Calculated properties

| compound | space group | system | theory | remark | result | measured |
|---|---|---|---|---|---|---|
| Al4As3Sb | Cm | +1% biaxial strain in the (010) plane | SevenNet-l3i5+D3(BJ) (machine-learned potential) | - | elastic strain energy 1.787 meV per atom; average in-plane stress (σxx + σyy)/2 (tensile > 0) 1.164 GPa | - |
| HfZrN2 | P4/mmm | - | SevenNet-0 (machine-learned potential) | - | incompressibility 270 GPa | - |
| NbFeSb | F-43m | - | PBE | without LO-TO splitting | maximum zone-center phonon frequency (no LO-TO splitting) 260 cm^-1 | - |
| sillimanite (Al2SiO5) | Pnma, No. 62 | under biaxial strain of -0.8% in the (100) plane | rigid-ion Morse (force field) | - | elastic strain energy 1.311 meV per atom; average in-plane stress (σxx + σyy)/2 (tensile > 0) -2.632 GPa | - |
| Sc2CaHfO6 | R-3, No. 148 | under 3 GPa | PBE | doubtful | me* 1.43 mₑ | - |
| chalcopyrite CdGeAs2 | I-42d | -0.75% biaxial strain in the (001) plane | MACE-MPA-0 (machine-learned potential) | - | lowest optical phonon frequency at Γ (imaginary shown as negative) 38.22 cm^-1 | - |
| NaInCl4 | P3m1 | - | PBE+D3(BJ) | doubtful: the cell is unstable against strain in DFT | stiffness matrix element C11 7.82 GPa; stiffness matrix element C12 55.99 GPa; stiffness matrix element C13 11.50 GPa; stiffness matrix element C33 25.29 GPa; stiffness matrix element C44 9.81 GPa | - |
| cesium peroxide | P-62m, No. 189 | - | PBEsol | - | ρ 5.092 g/cm^3; average nearest-neighbor distance ⟨dNN⟩ 2.187 angstrom; a-axis lattice constant 7.699 angstrom; c lattice constant 5.675 angstrom; average distance from the Cs site to its 6 nearest neighbors 3.016 angstrom | CsO (Immm): density = 4.74 g/cm³ (powder, X-ray density) |